Simulation summary

Formula  Space group  Case  Functional  Remark  Energy relative to the ordered P63mc structure [meV atom⁻¹]
trigonal S1 Se1 Zn2  P3m1, trigonal  12% unlike-species pairs, P3m1 ordering  Stillinger-Weber (force field)  -  -3.308
hexagonal As1 Br1 W1  P-6m2, hexagonal  -  MS2  doubtful: it includes the strain energy of another functional's geometry  159.9
trigonal C2 Si1 W1  P3m1, trigonal  12% unlike-species pairs, P3m1 ordering  SevenNet-l3i5 (machine-learned potential)  -  -100.3
trigonal As2 In3 P1  P3m1, trigonal  17% unlike-species pairs, P3m1 ordering  GFN1-xTB (tight binding)  -  2.414
trigonal Mg1 O3 Zn2  P3m1, trigonal  33% unlike-species pairs, P3m1 ordering  rigid-ion Morse (force field)  -  0.005
trigonal C2 Si1 Ti1  P3m1, trigonal  12% unlike-species pairs, P3m1 ordering  GGA-PBE  doubtful: it includes the strain energy of another functional's geometry  -56.28
trigonal Cd1 Mg1 Se2  P3m1, trigonal  25% unlike-species pairs, P3m1 ordering  PET-OMat-S (machine-learned potential)  -  -0.819
hexagonal S1 Se1 W1  P-6m2, hexagonal  30% unlike-species pairs, P-6m2 ordering  PBE+D3(BJ)  -  6.380
trigonal C2 Si1 Ta1  P3m1, trigonal  38% unlike-species pairs, P3m1 ordering  TPSS  doubtful: it includes the strain energy of another functional's geometry  -44.67
HgMgSe2  P3m1  P3m1 order with 25% unlike pairs  SevenNet-l3i5 (machine-learned potential)  -  -12.68
trigonal S1 Se1 Ta1  P-3m1, trigonal  25% unlike-species pairs, P-3m1 ordering  PBE+D3(BJ)  -  2.183
trigonal C2 Nb1 Si1  P3m1, trigonal  38% unlike-species pairs, P3m1 ordering  WC  doubtful: it includes the strain energy of another functional's geometry  -30.28
trigonal C2 Si1 Zr1  P3m1, trigonal  38% unlike-species pairs, P3m1 ordering  r²SCAN  doubtful: it includes the strain energy of another functional's geometry  -43.68
trigonal C2 Si1 Sn1  P3m1, trigonal  38% unlike-species pairs, P3m1 ordering  GGA-PBEsol  doubtful: it includes the strain energy of another functional's geometry  10.35
WMo3N4  Cmce  -  GGA-PBEsol  doubtful: it includes the strain energy of another functional's geometry  5.998